Calculated properties

Task: estimate the r2SCAN+rVV10 result for a shorted capacitor of polar (Pca21) Hf0.5Zr0.5O2 (001) between Si-ended CoSi2(001) electrodes (8 cation planes thick, ordered alloy, fluorite-type CoSi2 strained to fit the film, abrupt single-domain model, polarization counted from cubic fluorite, with 1/2 N added for each outermost cation at its top interface, polarized toward the top interface, planes counted from the interface that the polarization points away from) (remark: not checked against measurements; the electrode is strained by up to 5.1%).
Answer: mean net Bader charge on the cations of cation layer 1 2.58 e, mean net Bader charge on the cations of cation layer 2 2.67 e, mean net Bader charge on the cations of cation layer 3 2.67 e, mean net Bader charge on the cations of cation layer 4 2.67 e, mean net Bader charge on the cations of cation layer 5 2.67 e and mean net Bader charge on the cations of cation layer 6 2.67 e

Q: What does harmonic transition-state theory on optB88-vdW//rev-vdW-DF2 give for the reaction Al(C2H5)(Cp)* → Al(C2H5)* + (Cp)* on Al/Ru-terminated RuAl(110) (remark: the same calculation in rev-vdW-DF2 missed its lab check on barriers; an adsorbate's ring lies on the surface, and has nearly left its metal)?
A: The base-10 logarithm of the forward reaction rate constant in s⁻¹ at 200 °C is 11.8, the base-10 logarithm of the forward reaction rate constant in s⁻¹ at 300 °C is 12.1 and the base-10 logarithm of the forward reaction rate constant in s⁻¹ at 400 °C is 12.3.

Task: estimate the dielectric-dependent r2SCAN hybrid on r2SCAN geometries result for As on Ga's site at the P core of the perfect 60° dislocation in gallium phosphide (GaP) (space group F-43m, No. 216) (Burgers vector 1/2⟨110⟩, line along ⟨110⟩, glide plane (111), core structure: glide set, with a 5/7 ring and a single period, one defect per 15.4 Å of line) (remark: the same calculation in r2SCAN missed its lab check in Si).
Answer: binding energy to the dislocation (positive = attractive) for a mid-gap Fermi level, charge state 0 at the core and +1 in the bulk 1.21 eV

Q: What does ωB97M-V on a saddle from the learned potential OrbMol-v2 give for the protolytic elimination of H2 from IrH(CO)4 + HI to form IrI(CO)4 in the gas phase (remark: not checked against measurements; DFT didn't confirm this saddle)?
A: The electronic energy of the singlet transition state relative to the separated reactants is 135.2 kJ/mol.

Q: What does DFT-HSE06 give for an As atom occupying a Si lattice site paired with an Al atom occupying a Si lattice site in low quartz (SiO2) (energetically preferred configuration in each charge state) (remark: the pair may not be bound; not checked against measurements)?
A: The E(2-/0) - E_VBM is 5.42 eV, the dε(0/-2)/dP, referenced to the VBM is 70 meV/GPa and the pressure derivative of the (0/-2) level depth below the conduction-band minimum is 36 meV/GPa.

Task: estimate the rev-vdW-DF2 result for the WO2Cl2 adsorbate on a tetragonal WSi2(112) slab with Si termination and a pre-existing H adlayer of 7.2 atoms nm⁻² (A = 1.24 nm²) (remark: this method missed its lab check on clean surfaces; the layer rearranges into a higher form than its reference, and a lower one may exist).
Answer: chemisorption or physisorption energy (negative if bound) -2.70 eV

Task: estimate the LAK on r2SCAN geometries result for an O atom (bonded to 2 Ga and 1 Zn; 3.28 Å from the defect) at an O vacancy with one H 2.6 Å away (charge -1; as H on metal; the missing O was bonded to 1 Ga and 3 Zn; the metals nearest to the vacant site are Ga at 1.5 Å, Zn at 1.7 Å, Zn at 1.8 Å, Zn at 3.0 Å and Ga at 3.3 Å) in a-In–Ga–Zn–O with cation ratio In:Ga:Zn = 1:3:2 (remark: such values missed their lab check; a learned potential made the glass; metals trap two of the electrons, and in HSE06 such forms are almost never as stable as charge +1).
Answer: nuclear quadrupole coupling constant C_Q of ¹⁷O 5.51 MHz

Task: estimate the detailed balance with unit sticking on rev-vdW-DF2 result for Al(CH3)(N(CH3)2)2(ads) on Al-terminated Al3Ti(110) (remark: this method missed its lab check on binding energies).
Answer: log10(k_des/s⁻¹) at 300 °C -2.0 and log10(k_des/s⁻¹) at 400 °C 1.2

Q: What does ωB97M-V/SMD//B3LYP-D4 give for the transition state in the aqueous cleavage of the Si-Si bond of Si(OH)-Si at a corner of a ten-atom cage cut from silicon and capped with H, as on a (111) face (a cluster model of silicon) by acid hydrolysis with H3O⁺ (3 further explicit waters, etchant at 1 mol/L, direct path with no adduct; at this point: Si-O forms, Si-Si breaks and 3 H transfers)?
A: The Wiberg bond index of the Si–Si bond to the leaving group is 0.06, the IAO charge on the central Si atom is 1.04 e, the IAO charge q(Si) of the leaving atom is -0.31 e and the Wiberg bond index of the forming Si–O bond is 0.71.

Task: estimate the HSE06 ΔSCF on r2SCAN geometries result for a vacant N site paired with a S atom occupying a N lattice site in aluminum nitride (AlN) (charge -2, atom: Al with 2 N at 2.07 to 2.11 Å, 1 S at 2.34 Å and 3 Al at 2.38 to 2.66 Å, 1.4 Å from the defect) (remark: such values missed their lab check, which had only other elements).
Answer: change in aluminum 2p binding energy from its perfect-crystal value -2.73 eV

Q: What does rev-vdW-DF2//r2SCAN+rVV10 give for the removal of one surface atom as Mo(g) on clean Mo(100) surface after uptake of 10.1 Br atoms/nm² (cell area 0.79 nm²) (remark: not checked against measurements; an upper bound; r2SCAN+rVV10's magnetism here may be an artefact)?
A: The removal energy at the easiest site found, with any ligands taken from the surface is 6.85 eV.

Q: What does PBEsol on r2SCAN geometries give for interstitial Cs in amorphous La2O3 (q = +1, midgap Fermi level, mean over the most stable site in each supercell) (remark: not checked against measurements; a learned potential made the glass; the glass settled further in some cells; this method may prefer other sites)?
A: The heat of solution relative to bulk Cs is -0.85 eV and the solution energy relative to an isolated Cs atom is -1.63 eV.

Task: estimate the RPBE on rescaled r2SCAN geometries result for Ar trapped at a vacancy of Mo in Mo3Al intermetallic (space group Pm-3n, No. 223) (remark: not checked against measurements).
Answer: log₁₀ c_v for 50% Ar trapping at 100 °C (c_v in vacancies per host atom) -86.4, log₁₀ c_v for 50% Ar trapping at 400 °C (c_v in vacancies per host atom) -48.4 and log₁₀ c_v for 50% Ar trapping at 800 °C (c_v in vacancies per host atom) -30.8

Task: estimate the DFT-r2SCAN result for the nitrogen vacancy with added hydrogen near the interface between Si3N4 and (001) silicon (0.3 Å deep in a-Si3N4, measured from interface 1) (remark: one site in one model; the defect moves or rebonds away from this site; the passivant doesn't stay bonded at the defect; includes a wider rearrangement of the stack; not checked against measurements).
Answer: binding energy of H referenced to interstitial H (4.3 Å into the amorphous Si3N4), Fermi energy at the VBM of Si, positive = bound -0.48 eV and binding energy of H referenced to interstitial H (4.3 Å into the amorphous Si3N4), Fermi energy at mid-gap of Si, positive = bound -0.48 eV

Q: What does r2SCAN+rVV10 + harmonic transition-state theory on rescaled r2SCAN geometries and vibrations give for migration of the F interstitial in tantalum nitride (Ta5N6) (space group P6_3/mcm, No. 193) (∥ [001], fastest axis) (remark: not checked against measurements; the real crystal is probably full of vacancies, unlike this ideal one; one saddle of the network is mostly a move of host atoms, with an assumed prefactor; most of the impurity would be trapped at vacancies, so a measured diffusivity would be lower)?
A: The log₁₀[D(100 °C)/(m² s⁻¹)] is -41.0, the log₁₀[D(400 °C)/(m² s⁻¹)] is -25.8, the log₁₀[D(800 °C)/(m² s⁻¹)] is -18.7, the activation energy for diffusion from the Arrhenius slope at 400 °C is 2.53 eV and the log₁₀ of the diffusivity prefactor in m²/s at 400 °C is -6.9.

Task: estimate the r2SCAN on HSE06 geometries result for an interstitial Ru atom in α-Al2O3 (charge -1, spin 1/2, about C1 symmetry, nucleus: Ru with 4 O at 2.01 to 2.52 Å and 3 Al at 2.19 to 2.28 Å, part of the defect and with the most spin) (remark: this charge is never the stable one).
Answer: net unpaired spin inside the atomic Voronoi polyhedron 0.719 electrons

Task: estimate the DFT-r2SCAN result for cleavage on the (111) plane of zirconium nitride (ZrN) (space group Fm-3m, No. 225) (cut with steps, periodic cell with sides 6.49 and 6.49 Å and included angle 60°) (remark: not checked against measurements; r2SCAN probably overstates the clean faces' magnetism).
Answer: relaxed work of separation W_sep for the lowest-energy structure found with r2SCAN (both surfaces combined) 5.16 J m-2

Task: estimate the HSE06 on r2SCAN geometries result for an O atom (bonded to 1 In and 3 Zn; 3.22 Å from the defect) at an O vacancy (charge 0; the missing O was bonded to 2 In and 2 Zn; nearest metals Zn at 1.7 Å, In at 2.1 Å, In at 2.1 Å, Zn at 2.7 Å and Zn at 3.3 Å) in non-crystalline In-Zn oxide of metal composition In:Zn = 1:2 (remark: such values missed their lab check; a learned potential made the glass; it may ionize in a larger cell).
Answer: nuclear quadrupole coupling constant C_Q of ¹⁷O 2.30 MHz

Q: What does PBEsol ΔSCF on r2SCAN+rVV10 geometries give for an N atom (in C6H7N; bonded to 2 H and C, and to Zn of the surface; donating an H bond to S) of reacted aniline (bonded to the surface, from which H2S came loose) on zinc-blende ZnS(110), with one H2S for each top Zn, a third of them split into SH and H (coverage 0.82 per nm²) (remark: not checked against measurements; the surface is metastable, as it has a lower form; other products may be lower)?
A: The N 1s BE shift (ref. N bonded to 2 H and C in PhNH2 gas) is -0.62 eV.

Q: What does B3LYP-D4/C-PCM with no outer waters give for aqueous [WF2(OH)2(H2O)2] (distorted octahedral, triplet)?
A: The minimum tungsten-to-fluorine bond distance is 1.981 angstrom, the longest W–F bond is 2.002 angstrom, the smallest W–O bond length to a hydroxido ligand is 1.931 angstrom, the greatest tungsten–oxygen distance to coordinated OH⁻ is 1.952 angstrom, the shortest tungsten–water bond length is 2.194 angstrom and the d_max(W–OH2) is 2.275 angstrom.

Q: What does r2SCAN+rVV10 give for KTaO3 crystallized in a perovskite lattice ((110) film at -2% biaxial strain, space group Cmmm) (remark: not checked against measurements)?
A: The relative contribution of O orbitals to the VB edge is 1 and the Ta-projected weight of the conduction band edge is 0.93.

Q: What does DFT-r2SCAN give for a C atom occupying an O lattice site in hexagonal La2O3 (spin-polarized, total moment 1 μB at charge state +5 and 0 μB at charge state +4, not the lowest-energy structure but a metastable one at charge state +5) (remark: it has rearranged away from the named sites; one charge is never the lowest (negative U); an unsure charge correction; one charge would lose its carrier to a band; the host also self-traps holes; from an extrapolated curve; such barriers missed their lab check, and real ones can be far lower)?
A: The classical hole-capture energy barrier from the crossing of the configuration-coordinate curves, initial charge +4 is 0.31 eV and the activation barrier for capture of a hole at charge +4, Marcus model is 0.32 eV.

Q: What does r2SCAN molecular dynamics give for one impact of a neutral 5 eV F atom on fluorinated monoclinic HfO2(-111) at a coverage of 18.3 F nm⁻² (incidence normal to the surface, impact site 0.1 Å from the uppermost Hf atom, passing 0.54 Å from F sitting 1.8 Å above the top and 0.10 Å from Hf sitting at the top, target at 0 K, depths relative to the host's topmost atom, positive down) (remark: the total energy wasn't well conserved; one trajectory, not a mean)?
A: The ΔE_pot at 73.8 fs is 2.40 eV, the ΔE_pot at 92.6 fs is 2.41 eV, the ΔE_pot at 121 fs is 1.82 eV, the ΔE_pot at 148 fs is 2.29 eV, the ΔE_pot at 190 fs is 2.02 eV and the ΔE_pot at 229 fs is 1.73 eV.

Task: estimate the DD-PBE0 on r2SCAN geometries result for an extra Ta atom in organosilicate glass (SiCOH) with CH2 as a quarter of its bridges (charge +3, Fermi level at mid-gap, mean over cells' lowest sites) (remark: not checked against measurements; the glass is a bond-switching model).
Answer: solution energy relative to an isolated Ta atom 0.29 eV

Task: estimate the r2SCAN+rVV10 result for rs-MgO (16-f.u. supercell, 8 Mg replaced with Be) (SG P1, 1 SQS cell, unstressed) (remark: not checked against measurements; the rock-salt cell is probably only metastable; the rock-salt cell is far from its ideal form).
Answer: maximum displacement of magnesium atoms from their ideal sites 0.59 angstrom and maximum displacement of oxygen atoms from their ideal sites 1.33 angstrom

Task: estimate the PBEsol on r2SCAN+rVV10 geometries result for the 8-formula-unit BaTiO3 perovskite supercell with 6 Ca substituted for Ba and 6 Zr for Ti (disorder modeled by one SQS, zero external stress, Cc space group, a ≤ b ≤ c in pseudocubic notation) (remark: not checked against measurements).
Answer: average oxygen Born charge along a -2.81 e, average O Born charge Z* parallel to b -2.81 e and average Born effective charge of O along the c axis -2.75 e

Task: estimate the ωB97M-V/C-PCM//B3LYP-D4 result for the aqueous cleavage of the Si-O bond of Si(CH3)2-O in the ring Si(CH3)2O(SiH2O) (a cluster model of a low-k organosilicate) by water (helped by H3PO4) (3 added explicit waters, c(etchant) = 1 mol/L, along the associative path) (remark: this method missed its lab check; the change with temperature is unreliable).
Answer: lg(k/s⁻¹) per bond from Eyring theory at 80 °C and c(etchant) = 1 mol/L 2.9 and lg(k/s⁻¹) per bond from Eyring theory at 160 °C and c(etchant) = 1 mol/L 2.9

Q: What does ωB97M-V//ωB97X-D3(BJ) give for the gas-phase abstraction by OH from Cu(N,N'-dimethylacetamidinate), giving Cu(CH3NC(CH2)NCH3) + H2O (Me-amd: N,N'-dimethylacetamidinate) (remark: this method missed its lab check on transition metals' reaction enthalpies)?
A: The ΔH of reaction at 298 K is -85.0 kJ/mol, the ΔG_rxn (100 °C, 1 bar) is -85.2 kJ/mol, the ΔG_rxn (200 °C, 1 bar) is -85.6 kJ/mol, the ΔG_rxn (300 °C, 1 bar) is -86.2 kJ/mol and the ΔG_rxn (400 °C, 1 bar) is -86.8 kJ/mol.

Task: estimate the RPBE on r2SCAN+rVV10 geometries result for the Ru(0001)/w-Al0.67Sc0.33N(0001)/Ru(0001) junction in short circuit (8 cation planes thick, ordered alloy with zigzag chains of the rarer cation, hcp Ru strained to fit the film, abrupt single-domain model, with 1 N added for each outermost cation at its top interface) (remark: not checked against measurements).
Answer: ferroelectric modulation of the two-interface mean electron barrier (P↑ minus P↓) -0.25 eV and energy difference between the two polarisation directions (upward minus downward) -2.38 J m-2

Task: estimate the collision-limit rate theory on PBE0-D3(BJ)//ωB97X-D3(BJ) result for the gas-phase ligand exchange CoCl2 + Zn(C2H5)2 → Co(C2H5)Cl + Zn(C2H5)Cl (remark: not checked against measurements; no saddle was found, and the real rate may be far lower; the pair may be trapped as a complex).
Answer: log10 rate constant (upper bound, cm3 molecule-1 s-1, 100 °C, high-P limit) -9.6, log10 rate constant (upper bound, cm3 molecule-1 s-1, 200 °C, high-P limit) -9.5, log10 rate constant (upper bound, cm3 molecule-1 s-1, 300 °C, high-P limit) -9.5 and log10 rate constant (upper bound, cm3 molecule-1 s-1, 400 °C, high-P limit) -9.5

Task: estimate the RPBE on rescaled rev-vdW-DF2 geometries result for an interstitial B atom in the subsurface layers of the Co/Si-terminated CoSi2(110) slab (1.2 B nm⁻², minimum-energy site for 2.15 Å ≤ depth ≤ 4.3 Å) (remark: the same calculation in rev-vdW-DF2 missed its lab check on pure metals).
Answer: ΔE_abs for BH3(g) → B(abs) + 3/2 H2(g) (negative if exothermic) 0.75 eV and E_rel with respect to B_ads 0.77 eV

Task: estimate the G0W0@ωB97X-D3(BJ)//ωB97X-D3(BJ) result for gaseous MoBr3 (name: molybdenum tribromide) (remark: not checked against measurements).
Answer: electron binding energy of occupied level 7, numbered downward from the highest with degenerate levels taken together 12.6 eV, electron binding energy of occupied level 8, numbered downward from the highest with degenerate levels taken together 12.9 eV, electron binding energy of occupied level 9, numbered downward from the highest with degenerate levels taken together 13.0 eV, electron binding energy of occupied level 10, numbered downward from the highest with degenerate levels taken together 13.2 eV and electron binding energy of occupied level 11, numbered downward from the highest with degenerate levels taken together 24.2 eV